First-principles data

formula	symmetry	method	net magnetization [μB/atom]
triclinic LiMo3Re3Te8	P1	r2SCAN+rVV10	0.00